Within r²SCAN+rVV10, Rb3Np2HfS6 [C2/m] is found to have a sizes of spin moments (with spin-orbit coupling, Np) of 3.45 μB.

Within r²SCAN, HfZrCo [Fmmm] is found to have a sizes of spin moments (with spin-orbit coupling, Co) of 0.79 μB.

Cs2KAmBr6 [Fm-3m] was studied in r²SCAN+rVV10, where its sizes of spin moments (with spin-orbit coupling, Am) equals 5.62 μB and its net spin moment (with spin-orbit coupling) equals 5.84 μB per formula unit.

Fr3Ce(PO4)2 [P-3m1] was studied in r²SCAN+U, where its sizes of spin moments (with spin-orbit coupling, Ce) equals 0.94 μB and its net spin moment (with spin-orbit coupling) equals 0.99 μB per formula unit.

Within r²SCAN, YbCuW2O8 [P2/c] is found to have a sizes of spin moments (with spin-orbit coupling, Yb) of 0.59 μB, a sizes of spin moments (with spin-orbit coupling, Cu) of 0.25 μB and a net spin moment (with spin-orbit coupling) of 0.89 μB per formula unit.

CoSn3 [I4_1/acd] was studied in r²SCAN, where its sizes of spin moments (with spin-orbit coupling, Co) equals 1.02 μB.

Na3Mg2NpS6 [C2/m] was studied in r²SCAN, where its sizes of spin moments (with spin-orbit coupling, Np) equals 2.16 μB.

Within r²SCAN+U, Na2HgNiF7 [Imma] is found to have a sizes of spin moments (with spin-orbit coupling, Ni) of 0.91 μB.

NaPuCl6 [Fm-3m] was studied in r²SCAN+rVV10, where its sizes of spin moments (with spin-orbit coupling, Pu) equals 2.91 μB.

Within r²SCAN+U, MgUF6 [Fm-3m] is found to have a sizes of spin moments (with spin-orbit coupling, U) of 1.57 μB and a net spin moment (with spin-orbit coupling) of 1.90 μB per formula unit.

PuWC2 [Pnma] was studied in r²SCAN, where its sizes of spin moments (with spin-orbit coupling, Pu) equals 3.64 μB.

Within r²SCAN, FePd2Pt6 [P4_2/mnm] is found to have a sizes of spin moments (with spin-orbit coupling, Fe) of 3.57 μB, a sizes of spin moments (with spin-orbit coupling, Pd) of 0.26 μB, a sizes of spin moments (with spin-orbit coupling, Pt) of 0.27 μB and a net spin moment (with spin-orbit coupling) of 5.52 μB per formula unit.

Within r²SCAN, AmB4O7 [Pmn2_1] is found to have a sizes of spin moments (with spin-orbit coupling, Am) of 6.21 μB and a net spin moment (with spin-orbit coupling) of 6.87 μB per formula unit.

Hf2VPt9 [P4/mmm] was studied in r²SCAN, where its sizes of spin moments (with spin-orbit coupling, V) equals 1.74 μB and its net spin moment (with spin-orbit coupling) equals 1.63 μB per formula unit.

GdMgAu [P-62m] was studied in r²SCAN, where its sizes of spin moments (with spin-orbit coupling, Gd) equals 7.15 μB.

Within r²SCAN, ScAm2NbO6 [P21/c] is found to have a sizes of spin moments (with spin-orbit coupling, Am) of 5.78 μB.